DFT results

alpha-B2Mo (No. 191), oxygen on the boron site, on 1 of 16 sublattice sites | LAK | substitution energy E_sub: 1.43 eV
Se6TiZr2 (No. 12), tantalum on the zirconium site, on 1 of 6 sublattice sites | vdW-DF-cx (remark: doubtful: it includes the strain energy of another functional's geometry) | substitution energy E_sub: 1.95 eV
CNZr2 (No. 166), sulfur on the nitrogen site, on 1 of 7 sublattice sites | PBEsol | substitution energy E_sub: 1.64 eV
MgGe2Br6 (P-3m1), Sb substituting for Ge, 1 in 8 | rVV10 | substitution energy E_sub: 1.69 eV
AsGa3Sb2 (No. 119), tin on the arsenic site, on 1 of 5 sublattice sites | r²SCAN | substitution energy E_sub: 1.10 eV
HfLi2MoO6 (No. 146), niobium on the molybdenum site, on 1 of 4 sublattice sites | LDA (remark: doubtful: it includes the strain energy of another functional's geometry) | substitution energy E_sub: -0.34 eV
Se (No. 221), sulfur on a lattice site, on 1 of 64 sublattice sites | SCAN (remark: doubtful: it includes the strain energy of another functional's geometry) | substitution energy E_sub: 0.64 eV
N8Si3Ti3 (No. 174), aluminum on the titanium site, on 1 of 6 sublattice sites | LDA (remark: doubtful: it includes the strain energy of another functional's geometry) | substitution energy E_sub: 1.75 eV
BaHgGeSe4 (Ama2), Si substituting for Ge, 1 in 4 | r²SCAN (remark: doubtful: it includes the strain energy of another functional's geometry) | substitution energy E_sub: -0.64 eV
Ge3N8Si3 (No. 5), sulfur on the nitrogen site (site 2 of 4), on 1 of 16 sublattice sites | PBEsol (remark: doubtful) | substitution energy E_sub: 3.73 eV
InGaSeTe (P3m1), I substituting for Te (next to 3 Ga), 1 in 8 | r²SCAN+D4 (remark: doubtful: it includes the strain energy of another functional's geometry) | substitution energy E_sub: 0.85 eV
C5Si4Sn (No. 8), boron on the carbon site (site 3 of 5), on 1 of 15 sublattice sites | MACE-MPA-0 (machine-learned potential) | substitution energy E_sub: 0.94 eV